r²SCAN run on tellurium impurity at the CSL Σ9 (221)[1-10] symmetric tilt boundary in fcc copper, on a Cu site at a distance of 1.6 Å from the grain boundary plane, 1 solute atom per 0.77 nm² of boundary (remark: this method missed its lab check) finished: energy change on moving the solute from a substitutional site in bulk Cu to the segregation site = -0.49 eV
rev-vdW-DF2 run on the reaction NH3* → NH2* + H* on Mo(110) precovered with 2.3 (Cp) per nm², 1.75 nm² cell finished: N–H distance in the transition state, breaking bond = 1.32 angstrom, absolute value of the transition-state imaginary frequency, frozen slab = 1277 cm^-1, q_Bader(ads) at the TS = -0.33 e, zero-point vibrational energy correction to the forward reaction barrier = -0.18 eV
ωB97X-D3(BJ) run on transition state for gas-phase oxidative addition of HI to Ni(CO)3 to give NiHI(CO)3, singlet channel, step 2 out of 2 finished: imaginary frequency magnitude = 252 cm^-1, q_Hirshfeld (first reactant fragment) = 0.33 e
ωB97M-V//PBE0-D3(BJ) run on the gas-phase reaction AlH2(iPr) → AlH + C3H8 (remark: not checked against measurements) finished: ΔrH(298 K) = 89.5 kJ/mol, reaction free energy at 298 K and 1 bar = 54 kJ/mol, reaction free energy at 500 K and 1 bar = 29 kJ/mol, reaction free energy at 700 K and 1 bar = 5 kJ/mol